hexagonal WC (space group P-6m2), external pressure of 4 GPa | PBE | lattice constant a: 2.911 Å | unit cell dimension c: 2.840 Å | calculated density: 15.60 g/cm3 | avg. NN distance r_NN: 2.200 Å | d_min(C–first shell): 2.200 Å | maximum first-shell C–neighbour separation r_max: 2.200 Å; vs measured: WC (hexagonal, P-6m2) at ambient pressure: density 15.77 g/cm³ (theoretical); WC (δ-WC, hexagonal, P-6m2) at ambient pressure: a = 2.906, c = 2.839 Å (298 K)
Mg2PdAg (space group P4/mmm), +3.6% biaxial strain in the (110) plane | PBE | lattice constant a: 3.246 Å | unit cell dimension c: 6.881 Å | calculated density: 6.034 g/cm3 | avg. NN distance r_NN: 2.770 Å | d_min(Mg–first shell): 2.731 Å | maximum first-shell Mg–neighbour separation r_max: 3.700 Å
LaYAl2O6 (space group R32), +1.2% isotropic strain within the (0001) plane | PBEsol | lattice constant a: 5.373 Å | unit cell dimension c: 12.78 Å | calculated density: 5.891 g/cm3 | avg. NN distance r_NN: 1.997 Å | d_min(La–first shell): 2.403 Å | maximum first-shell La–neighbour separation r_max: 2.403 Å
Cs3BrI2 (space group C2/m) | PBEsol | lattice constant a: 18.80 Å | b-axis length: 6.261 Å | unit cell dimension c: 10.86 Å | calculated density: 4.662 g/cm3 | avg. NN distance r_NN: 3.773 Å | lattice angle β of the conventional cell: 125.2 °